Calculated properties

Task: estimate the r2SCAN+U+rVV10 result for Cr3TeI7 [P3m1].
Answer: electrons per atom (filled shells, I 5p) 5.3 and band centre from the valence band top (filled shells, I 5p) -2.33 eV

Q: What does r2SCAN meta-GGA give for BaSrTi2N4 [P4mm]?
A: The electrons per atom (filled shells, Ba 5p) is 5.9, the band centre from the valence band top (filled shells, Ba 5p) is -11.72 eV, the electrons per atom (filled shells, Ti 3d) is 2.3, the band centre from the valence band top (filled shells, Ti 3d) is -2.56 eV, the electrons per atom (filled shells, N 2p) is 4.4 and the band centre from the valence band top (filled shells, N 2p) is -2.03 eV.

Q: What does r2SCAN meta-GGA give for VPdPt14 [P4/mmm]?
A: The electrons per atom (filled shells, V 3d) is 3.7, the band centre from the Fermi level (filled shells, V 3d) is -2.37 eV, the electrons per atom (filled shells, Pd 4d) is 9.2, the band centre from the Fermi level (filled shells, Pd 4d) is -2.97 eV, the electrons per atom (filled shells, Pt 5d) is 8.9 and the band centre from the Fermi level (filled shells, Pt 5d) is -3.47 eV.

Task: estimate the r2SCAN+U result for YNiNpO6 [P-31c].
Answer: electrons per atom (filled shells, Y 4d) 1.0, band centre from the valence band top (filled shells, Y 4d) -2.99 eV, electrons per atom (filled shells, Ni 3d) 8.2, band centre from the valence band top (filled shells, Ni 3d) -2.60 eV, electrons per atom (filled shells, Np 6d) 1.7 and band centre from the valence band top (filled shells, Np 6d) -3.99 eV

Q: What does r2SCAN+rVV10 give for HgS [P42/mnm]?
A: The electrons per atom (filled shells, Hg 5d) is 9.9, the band centre from the Fermi level (filled shells, Hg 5d) is -6.50 eV, the electrons per atom (filled shells, S 3p) is 5.0 and the band centre from the Fermi level (filled shells, S 3p) is -2.73 eV.

Q: What does r2SCAN meta-GGA give for HfTaCo2 [Cmcm]?
A: The electrons per atom (filled shells, Hf 5d) is 3.2, the band centre from the Fermi level (filled shells, Hf 5d) is -2.69 eV, the electrons per atom (filled shells, Ta 5d) is 4.1, the band centre from the Fermi level (filled shells, Ta 5d) is -2.52 eV, the electrons per atom (filled shells, Co 3d) is 7.7 and the band centre from the Fermi level (filled shells, Co 3d) is -2.64 eV.

Task: estimate the r2SCAN+U result for Sr3LaBiCu2HgO10 [P1].
Answer: electrons per atom (filled shells, Bi 6p) 1.2, band centre from the Fermi level (filled shells, Bi 6p) -4.91 eV, electrons per atom (filled shells, Cu 3d) 9.2, band centre from the Fermi level (filled shells, Cu 3d) -3.90 eV, electrons per atom (filled shells, Hg 5d) 9.7 and band centre from the Fermi level (filled shells, Hg 5d) -6.97 eV

Q: What does r2SCAN meta-GGA give for Sc2InIrO8 [Cmmm]?
A: The electrons per atom (filled shells, Ir 5d) is 5.8, the band centre from the Fermi level (filled shells, Ir 5d) is -5.71 eV, the electrons per atom (filled shells, O 2p) is 4.8 and the band centre from the Fermi level (filled shells, O 2p) is -2.83 eV.

Q: What does r2SCAN meta-GGA give for Pd8SnBi2 [Immm]?
A: The electrons per atom (filled shells, Bi 6s) is 1.7, the band centre from the Fermi level (filled shells, Bi 6s) is -11.41 eV, the electrons per atom (filled shells, Bi 6p) is 3.1 and the band centre from the Fermi level (filled shells, Bi 6p) is -3.97 eV.

Task: estimate the r2SCAN meta-GGA result for huntite-type YGa3(BO3)4 [R32].
Answer: electrons per atom (filled shells, B 2p) 1.0, band centre from the valence band top (filled shells, B 2p) -4.56 eV, electrons per atom (filled shells, O 2p) 4.9 and band centre from the valence band top (filled shells, O 2p) -2.90 eV

Task: estimate the r2SCAN+rVV10 result for Ba2Cd2As2O [P63/mmc].
Answer: electrons per atom (filled shells, As 4p) 4.7, band centre from the valence band top (filled shells, As 4p) -1.71 eV, electrons per atom (filled shells, O 2p) 5.3 and band centre from the valence band top (filled shells, O 2p) -2.45 eV

Task: estimate the r2SCAN+rVV10 result for KTeI3 [P1].
Answer: electrons per atom (filled shells, K 3p) 6.0, band centre from the valence band top (filled shells, K 3p) -13.39 eV, electrons per atom (filled shells, Te 5s) 2.0, band centre from the valence band top (filled shells, Te 5s) -10.86 eV, electrons per atom (filled shells, Te 5p) 3.7 and electrons per atom (filled shells, I 5p) 5.3

Task: estimate the r2SCAN+rVV10 result for Pb8O5(PO4)2 [C2/m].
Answer: electrons per atom (filled shells, O 2p) 5.0 and band centre from the valence band top (filled shells, O 2p) -2.92 eV

Q: What does r2SCAN+rVV10 give for K2Ca3Cl8 [C2/m]?
A: The electrons per atom (filled shells, K 3p) is 6.0, the band centre from the valence band top (filled shells, K 3p) is -10.85 eV, the electrons per atom (filled shells, Cl 3p) is 5.8 and the band centre from the valence band top (filled shells, Cl 3p) is -0.90 eV.

Q: What does r2SCAN meta-GGA give for Ca2Y5Fe2 [Cmce]?
A: The electrons per atom (filled shells, Y 4d) is 2.1, the band centre from the Fermi level (filled shells, Y 4d) is -1.26 eV, the electrons per atom (filled shells, Fe 3d) is 6.8 and the band centre from the Fermi level (filled shells, Fe 3d) is -2.34 eV.

Task: estimate the r2SCAN meta-GGA result for MgPt7Si2 [I4/mmm].
Answer: electrons per atom (filled shells, Pt 5d) 9.1, band centre from the Fermi level (filled shells, Pt 5d) -3.60 eV, electrons per atom (filled shells, Si 3p) 2.8 and band centre from the Fermi level (filled shells, Si 3p) -5.44 eV